DFT results

Ga3Al3N2As4 in P3m1 / MACE-MPA-0 (machine-learned potential) / elastic stiffness constant C44 29.70 GPa / Poisson's ratio (Voigt–Reuss–Hill average) 0.371 / empirically estimated Vickers hardness 3.268 GPa / polycrystalline P-wave velocity 4.886 km/s / polycrystalline shear wave velocity 2.213 km/s / Debye temperature from elastic constants 276.7 K
Ga5As4Sb in I-4m2 / PBEsol / elastic stiffness constant C44 49.73 GPa / Poisson's ratio (Voigt–Reuss–Hill average) 0.246 / empirically estimated Vickers hardness 6.010 GPa / polycrystalline P-wave velocity 4.687 km/s / polycrystalline shear wave velocity 2.722 km/s / Debye temperature from elastic constants 312.6 K
In₃B₂NAs₄ in R3m / MACE-MPA-0 (machine-learned potential) / elastic stiffness constant C44 20.81 GPa / Poisson's ratio (Voigt–Reuss–Hill average) 0.349 / empirically estimated Vickers hardness 3.188 GPa / polycrystalline P-wave velocity 4.042 km/s / polycrystalline shear wave velocity 1.946 km/s / Debye temperature from elastic constants 239.0 K
CdHg2Zn2S5 in R3m / PET-MAD-S 1.6 (machine-learned potential) / elastic stiffness constant C44 16.41 GPa / Poisson's ratio (Voigt–Reuss–Hill average) 0.363 / polycrystalline P-wave velocity 3.890 km/s / polycrystalline shear wave velocity 1.806 km/s / Debye temperature from elastic constants 212.3 K
HfTa₂Nb₃C₆ in P4mm / PET-MAD-S 1.6 (machine-learned potential) / elastic stiffness constant C44 107.5 GPa / Poisson's ratio (Voigt–Reuss–Hill average) 0.243 / polycrystalline P-wave velocity 6.482 km/s / polycrystalline shear wave velocity 3.775 km/s / Debye temperature from elastic constants 554.1 K
Ag₈SF₆ in R3̄ / PBEsol / elastic stiffness constant C44 11.99 GPa / Poisson's ratio (Voigt–Reuss–Hill average) 0.447 / polycrystalline P-wave velocity 3.443 km/s / polycrystalline shear wave velocity 1.063 km/s / Debye temperature from elastic constants 144.5 K
ZrPt₂Zn in P4/mmm / SevenNet-0 (machine-learned potential) / elastic stiffness constant C44 62.30 GPa / Poisson's ratio (Voigt–Reuss–Hill average) 0.387 / polycrystalline P-wave velocity 4.375 km/s / polycrystalline shear wave velocity 1.881 km/s / Debye temperature from elastic constants 247.7 K
half-Heusler MgPtSn / HSE12 / elastic stiffness constant C44 35.48 GPa / Poisson's ratio (Voigt–Reuss–Hill average) 0.348 / polycrystalline P-wave velocity 4.053 km/s / polycrystalline shear wave velocity 1.954 km/s / Debye temperature from elastic constants 238.1 K
KB₂SbO₆ in R3̄ / SevenNet-l3i5 (machine-learned potential) / elastic stiffness constant C44 18.21 GPa / Poisson's ratio (Voigt–Reuss–Hill average) 0.248 / polycrystalline P-wave velocity 5.345 km/s / polycrystalline shear wave velocity 3.095 km/s / Debye temperature from elastic constants 434.5 K
TiW4 in I4/m / EAM (force field) / elastic stiffness constant C44 140.0 GPa / Poisson's ratio (Voigt–Reuss–Hill average) 0.277 / polycrystalline P-wave velocity 5.099 km/s / polycrystalline shear wave velocity 2.834 km/s / Debye temperature from elastic constants 371.5 K
Ti₄ZnInP₂ in P6̄m2 / MACE-MPA-0 (machine-learned potential) / elastic stiffness constant C44 77.33 GPa / Poisson's ratio (Voigt–Reuss–Hill average) 0.303 / polycrystalline P-wave velocity 5.628 km/s / polycrystalline shear wave velocity 2.994 km/s / Debye temperature from elastic constants 384.9 K
TiFe₄Au in F4̄3m / PBEsol (remark: doubtful) / elastic stiffness constant C44 125.0 GPa / highest phonon frequency at q = 0 for the cell used in the calculation 367.6 1/cm / largest atomic spin magnetic moment 1.837 μB / Poisson's ratio (Voigt–Reuss–Hill average) 0.278 / polycrystalline P-wave velocity 5.652 km/s / polycrystalline shear wave velocity 3.133 km/s
Ba₃GaO₅ in I4/mcm / MACE-MPA-0 (machine-learned potential) / elastic stiffness constant C44 17.30 GPa / Poisson's ratio (Voigt–Reuss–Hill average) 0.351 / polycrystalline P-wave velocity 3.949 km/s / polycrystalline shear wave velocity 1.891 km/s / Debye temperature from elastic constants 241.1 K
MgZrAg in P4/nmm / PET-OMat-S (machine-learned potential) / elastic stiffness constant C44 46.13 GPa / Poisson's ratio (Voigt–Reuss–Hill average) 0.284 / polycrystalline P-wave velocity 4.258 km/s / polycrystalline shear wave velocity 2.339 km/s / Debye temperature from elastic constants 282.5 K
CuHg₂GaS₄ in I4̄ / PBEsol / elastic stiffness constant C44 34.19 GPa / highest phonon frequency at q = 0 for the cell used in the calculation 337.5 1/cm / Poisson's ratio (Voigt–Reuss–Hill average) 0.349 / polycrystalline P-wave velocity 4.038 km/s / polycrystalline shear wave velocity 1.946 km/s / Debye temperature from elastic constants 234.2 K
Hf₂NbRu₂Cu in P4mm / PET-OMat-S (machine-learned potential) / elastic stiffness constant C44 76.41 GPa / Poisson's ratio (Voigt–Reuss–Hill average) 0.319 / polycrystalline P-wave velocity 4.835 km/s / polycrystalline shear wave velocity 2.494 km/s / Debye temperature from elastic constants 326.2 K
Cd₅ZnS₄Se₂ in P3m1 / PET-OMAD-S+D3(BJ) (machine-learned potential) / elastic stiffness constant C44 13.56 GPa / Poisson's ratio (Voigt–Reuss–Hill average) 0.384 / polycrystalline P-wave velocity 3.998 km/s / polycrystalline shear wave velocity 1.738 km/s / Debye temperature from elastic constants 202.2 K
TiNi₆Si₄ in P6̄m2 / PET-OMat-S (machine-learned potential) / elastic stiffness constant C44 89.60 GPa / Poisson's ratio (Voigt–Reuss–Hill average) 0.327 / polycrystalline P-wave velocity 6.552 km/s / polycrystalline shear wave velocity 3.320 km/s / Debye temperature from elastic constants 484.1 K
TaCo2Al in P4/mmm / PET-OMAD-S (machine-learned potential) / elastic stiffness constant C44 96.47 GPa / Poisson's ratio (Voigt–Reuss–Hill average) 0.311 / polycrystalline P-wave velocity 5.393 km/s / polycrystalline shear wave velocity 2.825 km/s / Debye temperature from elastic constants 405.7 K
SrAuCuGe2 in I-4m2 / PET-OMat-S (machine-learned potential) / elastic stiffness constant C44 18.64 GPa / Poisson's ratio (Voigt–Reuss–Hill average) 0.338 / polycrystalline P-wave velocity 3.486 km/s / polycrystalline shear wave velocity 1.726 km/s / Debye temperature from elastic constants 210.5 K
SrMg2Y in Fm-3m / HSE06 / elastic stiffness constant C44 30.41 GPa / Poisson's ratio (Voigt–Reuss–Hill average) 0.244 / polycrystalline P-wave velocity 4.374 km/s / polycrystalline shear wave velocity 2.545 km/s / Debye temperature from elastic constants 265.0 K
Mn₃Fe in Pm3̄m / PBEsol / elastic stiffness constant C44 209.9 GPa / Poisson's ratio (Voigt–Reuss–Hill average) 0.290 / polycrystalline P-wave velocity 7.610 km/s / polycrystalline shear wave velocity 4.141 km/s / Debye temperature from elastic constants 634.0 K
Mg2Cd2SSe3 in P3m1 / PET-MAD-S 1.6+D3(BJ) (machine-learned potential) / elastic stiffness constant C44 15.08 GPa / Poisson's ratio (Voigt–Reuss–Hill average) 0.356 / polycrystalline P-wave velocity 4.176 km/s / polycrystalline shear wave velocity 1.975 km/s / Debye temperature from elastic constants 222.7 K
Cd₂Sn₄Se₅Te in P3m1 / MACE-MPA-0 (machine-learned potential) / elastic stiffness constant C44 19.21 GPa / Poisson's ratio (Voigt–Reuss–Hill average) 0.344 / polycrystalline P-wave velocity 3.287 km/s / polycrystalline shear wave velocity 1.604 km/s / Debye temperature from elastic constants 178.3 K